Simulation summary

beta-gallium(III) nitride, B<sub>Ga</sub>, 1 of 16 replaced by WC (remark: doubtful: it includes the strain energy of another functional's geometry) → substitution energy E<sub>sub</sub> -0.17 eV
monoclinic Ga<sub>6</sub>Al<sub>4</sub>As<sub>3</sub>NP<sub>6</sub> in C2 by DFT (PBEsol) → mean atomic volume 19.7 Å3/atom